CsRh$_{4}$Ge$_{3}$ [P4/mmm] was studied in GGA-PBEsol, where its formation energy from the elements equals -0.4 eV/atom.

Within r²SCAN, Rb$_{3}$Ti$_{8}$O$_{8}$N$_{4}$ [R32] is found to have a formation energy from the elements of -2.5 eV/atom.

Hg2Zn33IrTe36 [Pmm2] was studied in r²SCAN, where its formation energy from the elements equals -0.5 eV/atom.

NaGeS$_{2}$ [P$\bar{1}$] was studied in r²SCAN, where its formation energy from the elements equals -0.8 eV/atom.

MgTaRu2 [Fm-3m] was studied in r²SCAN, where its formation energy from the elements equals -0.4 eV/atom.

GdSb$_{18}$As$_{5}$S$_{36}$ [P1] was studied in r²SCAN+rVV10, where its formation energy from the elements equals -0.4 eV/atom.

Within r²SCAN+U+rVV10, Na$_{3}$Ni$_{2}$TaO$_{6}$ [C2/m] is found to have a formation energy from the elements of -2.1 eV/atom.

zinc disulfide [Pa$\bar{3}$] was studied in r²SCAN, where its formation energy from the elements equals -0.5 eV/atom.